Pb$_{4}$CdTe$_{3}$S$_{2}$ in Imm2, orthorhombic | r²SCAN | formation energy -0.5 eV/atom
GaAsO$_{4}$ in C222$_{1}$, orthorhombic, (1 1 0) surface plane, 5.0 Å thick film | r²SCAN | calculated smallest direct gap 4.314 eV
V2Ru3 in I4/mmm, neutral V vacancy, 25-atom cell | optB88-vdW | density of states within about 0.4 eV of the Fermi level 0.859 states/eV per atom
Sr$_{2}$RuGa in R3m, rhombohedral | vdW-DF-cx | density of states within about 0.4 eV of the Fermi level 0.695 states/eV per atom
In$_{2}$AlAs$_{3}$ in C2, monoclinic | HSE | lattice constant a 13.32 Å | lattice constant b 5.958 Å | lattice constant c 8.429 Å | density 5.037 g/cm³ | mean distance to the nearest neighbour 2.526 Å | β of the conventional cell 108.5 °
Ca3PClBr2 in P4/mmm | r²SCAN | formation energy -2.2 eV/atom
MgHgS$_{2}$ in P1, triclinic, substitutional silver impurity at the magnesium site (site 1 of 2), 1/8 substitution | HSE | substitution energy 4.2 eV
Ca$_{3}$Ga$_{2}$Ge$_{2}$ in Immm, orthorhombic, (0 1 0) surface plane, 4.4 Å thick film | GGA-PBEsol | work function 3.0 eV
MgSc$_{3}$In$_{2}$, (10$\bar{1}$0) slab, thickness ≈ 9 Å, indexed as {211} in the underlying cubic cell | HSE | calculated band gap 0.0 eV
PtPdAuGa in P4mm, tetragonal | r²SCAN | density of states within about 0.4 eV of the Fermi level 0.259 states/eV per atom
HfZr$_{2}$MoC$_{4}$ in R3m, rhombohedral, (11$\bar{2}$0) surface plane, 6.5 Å thick film | HSE (remark: doubtful: it includes the strain energy of another functional's geometry) | surface energy 3.1 J/m2
VPd$_{5}$Au$_{2}$ in I4/mmm, tetragonal, (1 0 0) surface plane, 9.8 Å thick film | GGA-PBEsol | net magnetic moment 0.1 μB/atom
YCu2Si2 in I4/mmm, (100) surface, 7.9 Å film | HSE | work function 4.2 eV
FeBi$_{2}$SnO$_{6}$ in P2$_{1}$/c, monoclinic, (0 1 0) surface plane, 9.0 Å thick film | r²SCAN | electron affinity 3.5 eV
Hf$_{2}$NbSb in P4/mmm, tetragonal, substitutional titanium impurity at the niobium site, 1/8 substitution | r²SCAN | lattice constant a 3.636 Å | lattice constant c 6.240 Å | mean distance from the doped site to its 10 nearest neighbours 3.028 Å | change in volume per atom -0.080 %
FeAu2Zn in Fm-3m | GGA-PBEsol | volume 15 Å³/atom
La$_{2}$NiCuGe$_{2}$ in P$\bar{6}$m2, hexagonal | r²SCAN | lattice constant a 4.199 Å | lattice constant c 8.529 Å
MnRuIrGe in F$\bar{4}$3m, cubic, (1 1 0) surface plane, 8.5 Å thick film | GGA-PBEsol | surface energy 1.9 J/m2
ZrSnS$_{4}$, neutral sulfur antisite on the tin site in a sheet, 36-atom cell, chemical potentials of the pure elements | PET-MAD-S 1.6 (machine-learned potential) | formation energy 3.2 eV
Sr3MgIn2 in P4/mmm | r²SCAN | formation energy -0.4 eV/atom
SrScAs in P4/nmm, tetragonal | GGA-PBEsol | volume 28 Å³/atom
Hf$_{4}$TaN$_{4}$ in I4/m, tetragonal, (1 0 1) surface plane, 11.4 Å thick film | MACE-MPA-0 (machine-learned potential) | surface energy 2.0 J/m2
VPt$_{4}$ in I4/m, tetragonal, (1 1 0) surface plane, 13.0 Å thick film | AM05 | work function 4.7 eV
MgScAg$_{2}$F$_{7}$ in Imm2, orthorhombic, substitutional chlorine impurity at the fluorine site (site 1 of 6), 1/28 substitution | r²SCAN | substitution energy 2.1 eV
C40 NbSi2 in P6222, Sc substituting for Nb, 16.7% Sc | DFT-LDA | density of states within about 0.4 eV of the Fermi level 0.278 states/eV per atom
TaRuO$_{4}$ in I4$_{1}$md, tetragonal, (1 1 0) surface plane, 7.2 Å thick film | HSE | net magnetic moment 0.2 μB/atom
KCdAs in P4/nmm, tetragonal, (1 0 0) surface plane, 9.0 Å thick film | r²SCAN | surface energy 0.5 J/m2
Ba$_{3}$Pd$_{7}$In$_{2}$ in C2/m, monoclinic, (1 0 0) surface plane, 14.0 Å thick film | AM05 | work function 2.8 eV
Y$_{2}$IrIn in P4/mmm, tetragonal, neutral missing indium atom, supercell of 32 atoms | r²SCAN | mean outward shift of the defect site's first shell of neighbours -0.022 Å | largest shift of a host atom 0.038 Å
Ru5NiPt2 in C2/m | r²SCAN | density 14.49 g/cm³ | mean distance to the nearest neighbour 2.664 Å | lattice constant a 9.338 Å | lattice constant b 5.337 Å | lattice constant c 4.681 Å | β of the conventional cell 110.3 °
Ni$_{8}$SnAs$_{2}$ in P$\bar{1}$, triclinic, (1 0 0) surface plane, 4.1 Å thick film | MS-PBEl | density of states within about 0.2 eV of the Fermi level 0.845 states/eV per atom
AgAs2 in P21/c, (001) surface, 11.6 Å film | HSE | ionization energy 5.0 eV